* Ag₃SbS₄ [Pmn2₁]: r2SCAN mass density 4.92 g/cm³, decomposition energy ΔEd (compound minus competing phases) 9 meV atom⁻¹, E_coh 3.05 eV per atom
* MnCoPtAl [F-43m]: r2SCAN max. atomic moment 3.58 Bohr magnetons, μ_0M_s 1.10 T, magnitude of the spin polarization at the Fermi level 74 %, FM stabilisation energy against the most favourable competing order 186 meV per magnetic atom
* AgRuF₇ [Cm]: r2SCAN mass density 3.41 g/cm³, decomposition energy ΔEd (compound minus competing phases) 48 meV atom⁻¹, E_coh 3.41 eV per atom
* ScAl(OH)₆ [R-3]: PBE0 ΔEf -1.9 eV per atom